PBEsol+SOC gives Y₂Fe₂O₅ (space group #84) a N(E) within ~0.4 eV of E_F of 0.381 states/eV per atom, a largest local spin magnetic moment μ_spin of 1.895 μ_B and a largest magnitude of the atomic orbital moment μ_L of 0.075 μ_B.
DFT (r2SCAN) gives Mg₂Sc₂MnS₆ (space group #12) a total magnetic moment per atom of 0.45 μB per atom.